* amorphous SiO₂ with a surface OH density of 4.1 nm⁻², band of the O-H stretch of OH bonded to Si (2 modes per cell) at the reacting site before the step O-H* + SiMe3(NMe2) → O-SiMe2(NMe2)* + CH4, cell area 1.5 nm²: rev-vdW-DF2 (remark: such values missed their lab check in r2SCAN+rVV10; one small patch, and a learned potential made the glass) harmonic wavenumber (intensity-weighted mean) 3716 cm-1
* otherwise H-covered Si(110), band of the bend of SiH bonded to three Si (4 modes per cell) at the reacting site after the step SiH2Cl* → SiH* + HCl(g) (at two bonded surface atoms (Si-SiH2Cl and Si-H)), 1.3 nm² cell: PBEsol (remark: the product may have lower forms) harmonic wavenumber (intensity-weighted mean) 584 cm-1